First-principles data

- MgZrO3 in R3c: PBE0 calculated energy gap 7.3 eV